First-principles data

amorphous Ta50N32O18 with one Ta atom replaced by Mg, mean value over the sites sampled by r2SCAN meta-GGA (remark: a learned potential made the glass) => Bader charge on the Mg atom 1.66 e, volume enclosed by the zero-flux surfaces around Mg 4.8 Å³, magnetic moment on Mg 0.0 μ_B, NN distance around Mg 2.04 angstrom
single Mg atom on freestanding pristine monolayer 1T-HfSe2, as adsorbed by r2SCAN+rVV10 => Bader charge on the Mg atom 1.65 e, shortest Mg–Se interatomic distance 2.44 angstrom